Calculated properties

DFT (PBEsol) gives In<sub>4</sub>AgCo<sub>2</sub>Ti<sub>4</sub> in P2/m a volume of 17.1 Å^3/atom.